When Zr3Mn3Ge2Si in P-62m is calculated with r2SCAN, the interband ε_2 at 0.5 eV is 37, the interband ε_2 at 0.75 eV is 31, the interband ε_2 at 1 eV is 35, the interband ε_2 at 1.25 eV is 25, the interband ε_2 at 1.5 eV is 22 and the interband ε_2 at 2 eV is 22. We ran r2SCAN on RbPtGe2 in Cmcm and found that its interband ε_2 at 3 eV is 6.0 and its interband ε_2 at 5 eV is 5.0. We ran r2SCAN on CoSi4 in P3121 and found that its interband ε_2 at 0.5 eV is 33, its interband ε_2 at 0.75 eV is 36, its interband ε_2 at 1 eV is 23, its interband ε_2 at 1.25 eV is 25, its interband ε_2 at 1.5 eV is 20 and its interband ε_2 at 2 eV is 28. When USiSe in I4/mmm is calculated with r2SCAN, the interband ε_2 at 3 eV is 12 and the interband ε_2 at 5 eV is 11. When Y3Ir2Sn4 in C2/m is calculated with r2SCAN, the interband ε_2 at 3 eV is 15 and the interband ε_2 at 5 eV is 10. When La3Ni2Si3 in Cmcm is calculated with r2SCAN, the interband ε_2 at 3 eV is 13 and the interband ε_2 at 5 eV is 9.1. When BaNiZn2Ga in P4/mmm is calculated with r2SCAN, the interband ε_2 at 3 eV is 13 and the interband ε_2 at 5 eV is 6.3. When SrZn2In2 in I4/mmm is calculated with r2SCAN, the interband ε_2 at 0.5 eV is 32, the interband ε_2 at 0.75 eV is 23, the interband ε_2 at 1 eV is 15, the interband ε_2 at 1.25 eV is 16, the interband ε_2 at 1.5 eV is 16 and the interband ε_2 at 2 eV is 22. We ran r2SCAN on Zr10Ga6C in P-31m and found that its interband ε_2 at 0.5 eV is 59, its interband ε_2 at 0.75 eV is 41, its interband ε_2 at 1 eV is 34, its interband ε_2 at 1.25 eV is 25, its interband ε_2 at 1.5 eV is 21 and its interband ε_2 at 2 eV is 18. When La3Ru2Sn3 in C2/m is calculated with r2SCAN, the interband ε_2 at 0.5 eV is 53, the interband ε_2 at 0.75 eV is 42, the interband ε_2 at 1 eV is 34, the interband ε_2 at 1.25 eV is 28, the interband ε_2 at 1.5 eV is 27 and the interband ε_2 at 2 eV is 21. When La3Pd4Zn2 in C2/m is calculated with r2SCAN, the interband ε_2 at 0.5 eV is 89, the interband ε_2 at 0.75 eV is 54, the interband ε_2 at 1 eV is 42, the interband ε_2 at 1.25 eV is 29, the interband ε_2 at 1.5 eV is 19 and the interband ε_2 at 2 eV is 12. When NbV2Rh in P42/mmc is calculated with r2SCAN, the interband ε_2 at 0.5 eV is 110, the interband ε_2 at 0.75 eV is 88, the interband ε_2 at 1 eV is 60, the interband ε_2 at 1.25 eV is 59, the interband ε_2 at 1.5 eV is 58 and the interband ε_2 at 2 eV is 42. When antiperovskite Mn3AgN is calculated with r2SCAN, the interband ε_2 at 3 eV is 12 and the interband ε_2 at 5 eV is 7.5. When Ba5Rh2Ag in I4/mcm is calculated with r2SCAN, the interband ε_2 at 0.5 eV is 46, the interband ε_2 at 0.75 eV is 30, the interband ε_2 at 1 eV is 23, the interband ε_2 at 1.25 eV is 19, the interband ε_2 at 1.5 eV is 20 and the interband ε_2 at 2 eV is 18. We ran r2SCAN+rVV10 on Sr2AuP2 in C2/m and found that its interband ε_2 at 3 eV is 11 and its interband ε_2 at 5 eV is 6.0. We ran r2SCAN on GaTi4N2S in P-6m2 and found that its interband ε_2 at 3 eV is 11 and its interband ε_2 at 5 eV is 11. When Li6Ag5Zn in C2/m is calculated with r2SCAN, the interband ε_2 at 0.5 eV is 67, the interband ε_2 at 0.75 eV is 41, the interband ε_2 at 1 eV is 33, the interband ε_2 at 1.25 eV is 17, the interband ε_2 at 1.5 eV is 12 and the interband ε_2 at 2 eV is 5.9. We ran r2SCAN on CoNi2Rh in I-4m2 and found that its interband ε_2 at 0.5 eV is 58, its interband ε_2 at 0.75 eV is 38, its interband ε_2 at 1 eV is 45, its interband ε_2 at 1.25 eV is 44, its interband ε_2 at 1.5 eV is 41 and its interband ε_2 at 2 eV is 30. When TaCr2B6 in P6/mmm is calculated with r2SCAN, the interband ε_2 at 0.5 eV is 33, the interband ε_2 at 0.75 eV is 46, the interband ε_2 at 1 eV is 39, the interband ε_2 at 1.25 eV is 39, the interband ε_2 at 1.5 eV is 43 and the interband ε_2 at 2 eV is 16. When tin sesquiselenide in P-3m1 is calculated with r2SCAN+rVV10, the interband ε_2 at 3 eV is 12 and the interband ε_2 at 5 eV is 10. When Mn6C2N in P-31m is calculated with r2SCAN, the interband ε_2 at 3 eV is 14 and the interband ε_2 at 5 eV is 9.1. We ran r2SCAN on Cu5AgAl2 in Pbam and found that its interband ε_2 at 3 eV is 12 and its interband ε_2 at 5 eV is 6.4. We ran r2SCAN on La3Ag4Zn4 in Immm and found that its interband ε_2 at 0.5 eV is 105, its interband ε_2 at 0.75 eV is 70, its interband ε_2 at 1 eV is 39, its interband ε_2 at 1.25 eV is 24, its interband ε_2 at 1.5 eV is 16 and its interband ε_2 at 2 eV is 11. When Sc5Mg2Cu2In in P4/mbm is calculated with r2SCAN, the interband ε_2 at 3 eV is 8.6 and the interband ε_2 at 5 eV is 9.3. We ran r2SCAN on RhCuAgZn in F-43m and found that its interband ε_2 at 0.5 eV is 35, its interband ε_2 at 0.75 eV is 28, its interband ε_2 at 1 eV is 27, its interband ε_2 at 1.25 eV is 22, its interband ε_2 at 1.5 eV is 20 and its interband ε_2 at 2 eV is 15. We ran r2SCAN on CaCoAgGe in P4/nmm and found that its interband ε_2 at 0.5 eV is 29, its interband ε_2 at 0.75 eV is 33, its interband ε_2 at 1 eV is 34, its interband ε_2 at 1.25 eV is 21, its interband ε_2 at 1.5 eV is 14 and its interband ε_2 at 2 eV is 11. We ran r2SCAN on Ca2Cu5Zn5 in Pmmm and found that its interband ε_2 at 3 eV is 5.4 and its interband ε_2 at 5 eV is 4.7. When Nd6Mg23C in Fm-3m is calculated with r2SCAN, the interband ε_2 at 0.5 eV is 69, the interband ε_2 at 0.75 eV is 88, the interband ε_2 at 1 eV is 58, the interband ε_2 at 1.25 eV is 43, the interband ε_2 at 1.5 eV is 32 and the interband ε_2 at 2 eV is 23. We ran r2SCAN on Hf2TiNi4Si4 in Immm and found that its interband ε_2 at 0.5 eV is 55, its interband ε_2 at 0.75 eV is 37, its interband ε_2 at 1 eV is 33, its interband ε_2 at 1.25 eV is 30, its interband ε_2 at 1.5 eV is 24 and its interband ε_2 at 2 eV is 20. We ran r2SCAN+rVV10 on rock-salt scandium monoantimonide and found that its interband ε_2 at 0.5 eV is 4.3, its interband ε_2 at 0.75 eV is 3.9, its interband ε_2 at 1 eV is 14, its interband ε_2 at 1.25 eV is 17, its interband ε_2 at 1.5 eV is 17 and its interband ε_2 at 2 eV is 16. We ran r2SCAN on Sc3PtGa2Al3 in P-62m and found that its interband ε_2 at 0.5 eV is 21, its interband ε_2 at 0.75 eV is 40, its interband ε_2 at 1 eV is 27, its interband ε_2 at 1.25 eV is 25, its interband ε_2 at 1.5 eV is 23 and its interband ε_2 at 2 eV is 26. When Zr3Al5 in Cmcm is calculated with r2SCAN, the interband ε_2 at 0.5 eV is 55, the interband ε_2 at 0.75 eV is 42, the interband ε_2 at 1 eV is 32, the interband ε_2 at 1.25 eV is 25, the interband ε_2 at 1.5 eV is 22 and the interband ε_2 at 2 eV is 18.